Simulation summary

At the PBEsol ΔSCF on r2SCAN+rVV10 geometries level, a surface Al atom (bonded to 5 O; 1.4 Å below the adsorbate-free surface's top heavy atom) beside the adsorbed product of the step O-H* + WF6 → O-WF5* + HF on hydroxylated (0001) surface of α-Al₂O₃ with a bridging OH density of 15.3 nm⁻² (adsorbed at an areal density of 0.73/nm²) (remark: its lab check passed, but had no case like this; the product may have lower forms) shows a core-level Al 2p3/2 binding-energy shift (relative to the substrate's own line) of 0.39 eV.